{"compound": "aqueous [Ga(C3H3O4)(H2O)5]²⁺", "system": "octahedral, singlet, ligand bound by 1 carboxyl O, protonated at carboxyl O; ligand, in any protonation state: malonate", "method": "ωB97M-V/SMD//B3LYP-D4 with no outer waters", "Ga–O(carboxyl) Wiberg bond index": 0.49, "lowest Ga–OH2 Wiberg bond index": 0.38, "maximum Ga–OH₂ Wiberg bond index": 0.41}